Q: What does derived from HSE06 and from an estimate of the branch point (r²SCAN+rVV10) give for Ba2GeTe2Se2 (P21/m)?
A: The shifted charge neutrality level (CNL) relative to the CBM is -0.585 eV.

Q: What does r²SCAN+rVV10 with HSE06 band edges give for P-4m2 InGaAs2(100) [zincblende (110)] on P21/c La2SiO5(10-1)?
A: The VBO (InGaAs2 relative to La2SiO5) is 3.13 eV and the CBO (InGaAs2 relative to La2SiO5) is -2.55 eV.

Q: What does r2SCAN meta-GGA give for beta-Sn (I41/amd)?
A: The net magnetic moment μ is 0.00 Bohr magnetons per atom.

Task: estimate the r²SCAN+rVV10 result for a WSi2(001)/AuSn4(010) stack.
Answer: work of separation (WoS) 1.48 J/m², minimum interfacial distance 2.73 angstrom and work function difference (WSi2 minus AuSn4) 0.222 eV

Task: estimate the r²SCAN+rVV10 result for orthorhombic SrMg5Sn2 (Immm).
Answer: work of adhesion to a (0001) sapphire substrate from r2SCAN with rVV10 dispersion 1.41 J/m² and W_ad/W_coh on α-Al2O3(0001) (r2SCAN+rVV10) 0.83

Task: estimate the r²SCAN+rVV10 result for an YZn(110)/AlInAs2(100) [zincblende (110)] stack.
Answer: minimum interfacial distance 2.72 angstrom and interface dipole -0.586 eV

Q: What does r²SCAN+rVV10 give for a La2O2Te(101)/GaAs(111)A stack, fit 3?
A: The work of separation (WoS) is 0.837 J/m², the minimum interfacial distance is 2.00 angstrom and the interface dipole is -2.41 eV.

Task: estimate the r²SCAN+rVV10 result for P-3m1 AgScSe2(10-10) on Fd-3m Si(111).
Answer: work of separation (WoS) 2.11 J/m², minimum interfacial distance 2.34 angstrom and interface dipole -0.0263 eV